Computed values

HISS predicts that an O vacancy with added NH near the interface of amorphous HfO<sub>2</sub> on amorphous In<sub>2</sub>O<sub>3</sub> (2.0 Å from interface 1 on the amorphous HfO<sub>2</sub> side) (remark: one site in one model; the passivant doesn't stay bonded at the defect; includes a wider rearrangement of the stack; the same calculation in HSE06 missed its lab check) has a (+4/+2) charge transition level above the VBM of amorphous In<sub>2</sub>O<sub>3</sub> of 2.39 eV and a (+2/0) charge transition level above the VBM of amorphous In<sub>2</sub>O<sub>3</sub> of 2.32 eV.